Calculated properties

## Sr6NiIn2 (space group P-62m, no. 189)
PBEsol results
shear modulus: 10 GPa
Young's modulus: 25 GPa

## Ba4LaO4 (space group I4/m, no. 87)
r2SCAN results
shear modulus: 29 GPa
Young's modulus: 72 GPa

## Mo10Re3Al (space group P4/mmm, no. 123)
r2SCAN results
shear modulus: 130 GPa
Young's modulus: 337 GPa

## orthorhombic silicon diarsenide, no spin
r2SCAN+rVV10 results
shear modulus: 17.9 GPa
Young's modulus: 43.5 GPa

## La2AuSi3 (space group P-6m2)
r2SCAN results
shear modulus: 38 GPa
Young's modulus: 101 GPa

## VW2B6 (space group R-3m, no. 166)
r2SCAN+rVV10 results
shear modulus: 260 GPa
Young's modulus: 614 GPa

## MgAuGa (space group P-62m, no. 189)
r2SCAN+rVV10 results
shear modulus: 36 GPa
Young's modulus: 96 GPa

## ThAu2Sn (space group P6_3/mmc, no. 194)
r2SCAN results
shear modulus: 27 GPa
Young's modulus: 75 GPa

## SrCu2Al (space group P6_3/mmc, no. 194)
PBEsol results
shear modulus: 30 GPa
Young's modulus: 77 GPa

## Pd8Ge (space group I4/mmm, no. 139)
r2SCAN results
shear modulus: 30 GPa
Young's modulus: 85 GPa

## CuAuWTe4 (space group I222, no. 23)
r2SCAN results
shear modulus: 13 GPa
Young's modulus: 32 GPa

## ordered LiTa0.5Nb0.5O2 (space group Pmma, no. 51)
r2SCAN+rVV10 results
shear modulus: 95 GPa
Young's modulus: 240 GPa